Calculated properties

Compound  System  Theory  Remark  Bader charge of the reacting Ru atom at the transition state [e]  Bader charge of the reacting C atom at the transition state [e]  Bader charge of the reacting H atom at the transition state [e]
bare ruthenium(0001)  reaction Ru(tmm)(CO)3 → C7H5O3Ru* + H* (by C-H scission; Ru(tmm)(CO)3 = tricarbonyl(trimethylenemethane)ruthenium) at a full inhibitor layer of butyl(dimethylamino)dimethylsilane (bound by SiMe2(nBu)(NMe2) → SiC8H20N* + ½ H2; 1.9 per nm²), supercell area of 1.57 nm²  r2SCAN+rVV10  the inhibitors move aside, over an unknown barrier  0.10  -0.29  -0.05